Calculated properties

Crystal & Symmetry & Case & Theory & Remark & Computed lowest direct band-gap energy E_dir [eV] \\
\hline
Hf1 O8 W2 & P-3m1 & - & r2SCAN+rVV10 & doubtful: it relaxed to a cell whose proportions differ from the given one's by over 8% & 4.295 \\
Mg1 S2 Zn1 & Pmmn & - & HSE06 hybrid DFT & - & 2.443 \\
H5 Ir1 Sr2 & I4mm & +2.4% uniaxial strain along [001] & DFT-LDA & - & 0.734 \\
Li1 O1 P1 Sr2 & P4/mmm & on the lattice of LiSr2AsO & B1WC & - & 0.903 \\